Calculated properties

| Formula | Symmetry | Case | Functional | Remark | Result | measured |
|---|---|---|---|---|---|---|
| K1 Li3 O2 | Pn-3m | - | r2SCAN meta-GGA | - | formation energy per atom -1.35 eV per atom | - |
| Be1 Ge1 Na2 S1 Se3 | P1 | - | r2SCAN meta-GGA | - | mass density 3.557 g/cm^3; nearest-neighbor distance averaged over all atoms 2.345 Å; shortest center-to-vertex distance in the Na coordination polyhedron 2.755 Å | - |
| Sn2Si5C | Cmm2 | - | PET-OMat-S (machine-learned potential) | without LO-TO splitting | ω_max(Γ) 570 cm⁻¹ | - |
| Au3 Mn1 S4 | I-42m | - | DFT-LDA | doubtful: it includes the strain energy of another functional's geometry | formation energy per atom -0.10 eV per atom | - |
| Ac1 Rb2 S4 Y1 | P2/m | in the Rb2AcYSe4 lattice | DFT (PBEsol) | - | static relative permittivity 17.7 | - |
| Al2 As3 Ga1 | P3m1 | +2.4% (11-20) biaxial strain | DFT-LDA | - | calculated E_gap 0.73 eV | - |
| Cr3 Nb1 | Immm | in the VCr3 lattice | MACE-MPA-0 (machine-learned potential) | - | min. optical phonon freq. at Γ (imag. as negative) 196.2 cm⁻¹ | - |
| Hf1 Mo3 N4 | Pm-3m | - | SOGGA | - | formation energy per atom -0.71 eV per atom | - |
| K1 La2 O6 Ru1 | C2/m | - | TASK | not the ground state | magnetic moment 0.30 μB/atom | - |
| Hf6PtAl2 | P-62m | -1% biaxial strain in the (11-20) plane | rMS-RPBEl | - | average volume per atom 19.8 Å³ per atom | - |
| rock-salt strontium monoxide | Fm-3m | - | r2SCAN meta-GGA | - | effective mass of electrons 0.51 m₀ | electron mass = 0.77 m_e (polaron, Hall mobility) |
| Al1 Lu1 O8 Ta2 | Imm2 | - | HSE06 hybrid DFT | - | average volume per atom 11.5 Å³ per atom | - |
| Cu1 Ti3 | Pm-3n | - | r²SCAN+SOC | doubtful: the average over energy may be far from the value at the Fermi level itself, and can even change the other way | D(E) averaged from about 0.2 eV below to about 0.2 eV above EF 1.137 states/eV per atom | - |
| Pb3 S4 Zn1 | Amm2 | - | DFT (PBEsol) | - | effective mass of electrons 0.16 m₀ | - |
| Au1 Pt1 Sc1 Zn1 | F-43m | - | LAK | - | D(E) averaged from about 0.2 eV below to about 0.2 eV above EF 0.430 states/eV per atom; mean magnitude of the group velocity on the Fermi surface 8.480 10⁵ m/s | - |
| Ga1 In1 Se3 | P2_1/m | - | rVV10 | - | min. optical phonon freq. at Γ (imag. as negative) 24.68 cm⁻¹ | - |
| C1 Sc1 Se1 Y1 | P6_3mc | - | PET-MAD-S 1.6 (machine-learned potential) | - | second-order elastic constant C44 76.87 GPa; Hill-averaged Poisson ratio 0.197; longitudinal acoustic velocity (polycrystalline average) 6.287 km/s; S-wave velocity of the polycrystalline material 3.864 km/s; Debye temperature ΘD from the average sound velocity 481.3 K | - |
| LaAuSi2 | R-3m | - | PET-OMAD-S (machine-learned potential) | doubtful: it relaxed to a cell whose proportions differ from the given one's by over 8% | bulk modulus B0 78 GPa | - |
| Al2 In3 N5 | Imm2 | - | PET-OMAD-S (machine-learned potential) | without LO-TO splitting | ω_max(Γ) 696 cm⁻¹ | - |
| Mg6Ga3Si2Ge | C2 | - | r2SCAN meta-GGA | - | average volume per atom 19.3 Å³ per atom | - |
| Cs3 Rb1 Te2 | P-4m2 | -1.5% (001) biaxial strain | DD-RSH-CAM+SOC | - | calculated min. direct gap 3.490 eV | - |
| Cd1 Cs1 I6 Sc1 | P312 | - | DFT-LDA | without LO-TO splitting | ω_max(Γ) 228 cm⁻¹ | - |
| K1 Sb1 Zn1 | P6_3/mmc | - | PET-MAD-S 1.6 (machine-learned potential) | - | formation energy per atom -0.54 eV per atom | - |
| Hg1 Se4 Zn3 | P-43m | - | r2SCAN meta-GGA | doubtful: two programs disagree under PBEsol | static relative permittivity 12.2 | - |